First-principles data

Ti$_{4}$VBi$_{2}$ (space group I4/mcm)
functional: DFT (r2SCAN)
Ti 3d projected DOS at the Fermi level (states/eV per Ti atom): 1.19
V 3d projected DOS at the Fermi level (states/eV per V atom): 0.27
Bi 6s projected DOS at the Fermi level (states/eV per Bi atom): 0.006
Bi 6p projected DOS at the Fermi level (states/eV per Bi atom): 0.21

Ag12ZnAl3 (space group P4/mmm)
functional: DFT (r2SCAN)
Ag 4d projected DOS at the Fermi level (states/eV per Ag atom): 0.050
Zn 3d projected DOS at the Fermi level (states/eV per Zn atom): 0.004
Al 3p projected DOS at the Fermi level (states/eV per Al atom): 0.59

ordered LaRh$_{2}$In$_{0.5}$Ga$_{1.5}$ (space group P-4m2)
functional: DFT (r2SCAN)
Ga 4p projected DOS at the Fermi level (states/eV per Ga atom): 0.29

ZrFe$_{4}$Al$_{8}$ (space group I4/mmm)
functional: DFT (r2SCAN)
Zr 4d projected DOS at the Fermi level (states/eV per Zr atom): 0.79
Fe 3d projected DOS at the Fermi level (states/eV per Fe atom): 0.71
Al 3p projected DOS at the Fermi level (states/eV per Al atom): 0.16